Computed values

PBE+D3(BJ) gives a neutral selenium vacancy defect (Va_Se) in VWS3Se (space group P3m1, No. 156) (24 atoms per supercell) an average outward displacement of the defect's nearest neighbors of -0.054 Å and a largest atomic shift in the host crystal of 0.074 Å.

PBEsol predicts that a neutral ruthenium vacancy defect (VRu) in Ru2CaBa3O9 (space group P-3m1, No. 164) (30 atoms per supercell) has an average outward displacement of the defect's nearest neighbors of 0.165 Å and a largest atomic shift in the host crystal of 0.341 Å.